First-principles data

We ran GGA-PBEsol on Ga4InBN6 [Cm, no. 8] and found that its mean B-site bond distance (CN = 4) is 1.715 angstrom.
When CdGeS2 [I4/mcm, no. 140] (+3.6% (001) biaxial strain) is calculated with GGA-PBE, the computed energy band gap is 0.0 eV.